vacant O site near the boundary between non-crystalline SiO$_{2}$ and non-crystalline InGaZnO$_{4}$, at a depth of 1.2 Å in amorphous InGaZnO$_{4}$ from interface 2
functional: r2SCAN meta-GGA
remark: one site in one model; the glass itself may hold the carrier; includes a wider rearrangement of the stack; a lower structure may be missing; the same calculation in HSE06 missed its lab check
+2/0 trap level above the valence band edge of amorphous InGaZnO$_{4}$: 1.31 eV

an O vacancy near the interface of amorphous HfO2 on amorphous InGaZnO4, 1.4 Å into the amorphous InGaZnO4 from interface 1, at a site bonded to 1 Ga + 2 Zn
functional: TASK
remark: one site in one model; the glass itself may hold the carrier; includes a wider rearrangement of the stack; the carrier is trapped on other atoms nearby; not converged with the cell's size; a lower structure may be missing; the same calculation in HSE06 missed its lab check
+2/0 trap level above the valence band edge of amorphous InGaZnO$_{4}$: 2.33 eV

a Ga vacancy near the interface of amorphous Al2O3 on amorphous InGaZnO4, 0.4 Å into the amorphous InGaZnO4 from interface 1
functional: HSE06 hybrid DFT
remark: one site in one model; one charge is only metastable; the glass itself may hold the carrier; includes a wider rearrangement of the stack; this method missed its lab check
-1/-2 trap level above the valence band edge of amorphous InGaZnO$_{4}$: 2.65 eV